{"formula": "Co4PdNi", "sg": "P-6m2", "case": "(11-20) surface, 7.6 Å film", "xc": "WC", "remark": "doubtful: it includes the strain energy of another functional's geometry", "surface energy [J m-2]": 2.8}
{"formula": "Ti2NiAu", "sg": "P4mm", "case": "(110) facet, slab thickness = 11.1 Å", "xc": "HISS", "remark": "doubtful: it includes the strain energy of another functional's geometry", "surface energy [J m-2]": 1.7}
{"formula": "K2CaSn2S4", "sg": "C2/m", "case": "(100) surface, 6.5 Å film", "xc": "DFT-HSE06", "surface energy [J m-2]": 0.2}
{"formula": "Z phase (NbCrN)", "case": "(110) facet, slab thickness = 10.6 Å", "xc": "DFT-PBEsol", "surface energy [J m-2]": 2.2}
{"formula": "AuZn5", "sg": "P21/m", "case": "(010) surface, 4.0 Å film", "xc": "DFT-HSE06", "remark": "doubtful: it includes the strain energy of another functional's geometry", "surface energy [J m-2]": 1.0}
{"formula": "In5NP4", "sg": "R3m", "case": "(11-20) surface, 4.0 Å film", "xc": "DFT (LDA)", "remark": "doubtful: it includes the strain energy of another functional's geometry", "surface energy [J m-2]": 0.6}
{"formula": "VMo4", "sg": "C2/m", "case": "(001) facet, slab thickness = 8.0 Å", "xc": "DFT-PBEsol", "surface energy [J m-2]": 3.5}
{"formula": "NaZnAsO4", "sg": "I-4", "case": "(100) surface, 7.7 Å film", "xc": "SevenNet-l3i5 (machine-learned potential)", "surface energy [J m-2]": 0.6}
{"formula": "BaPdIn", "sg": "P-62m", "case": "(10-10) surface, 6.7 Å film", "xc": "SevenNet-0 (machine-learned potential)", "surface energy [J m-2]": 0.3}
{"formula": "Sc3Cu", "sg": "Pnma", "case": "(100) facet, slab thickness = 9.2 Å", "xc": "vdW-DF2", "remark": "doubtful: it includes the strain energy of another functional's geometry", "surface energy [J m-2]": 1.2}
{"formula": "SrMg2Sn2", "sg": "P4/nmm", "case": "(100) surface, 9.5 Å film", "xc": "DFT-HSE06", "remark": "doubtful: it includes the strain energy of another functional's geometry", "surface energy [J m-2]": 0.6}
{"formula": "HfTiN2", "sg": "Pmmn", "case": "(010) facet, slab thickness = 6.6 Å", "xc": "DFT-PBEsol", "surface energy [J m-2]": 1.6}
{"formula": "MgHfCuZn", "sg": "F-43m", "case": "(110) facet, slab thickness = 9.0 Å", "xc": "DFT-PBEsol", "surface energy [J m-2]": 1.6}
{"formula": "MoRu6Al5", "sg": "Immm", "case": "(001) surface, 6.3 Å film", "xc": "vdW-DF3-opt2", "remark": "doubtful: it includes the strain energy of another functional's geometry", "surface energy [J m-2]": 2.6}
{"formula": "La2IrPd", "sg": "Fm-3m", "case": "(110) surface, 10.1 Å film", "xc": "DFT-PBEsol", "surface energy [J m-2]": 0.8}
{"formula": "FeCo4Ni4", "sg": "I4/mmm", "case": "(001) surface, 5.2 Å film", "xc": "DFT (LDA)", "remark": "doubtful: it includes the strain energy of another functional's geometry", "surface energy [J m-2]": 3.5}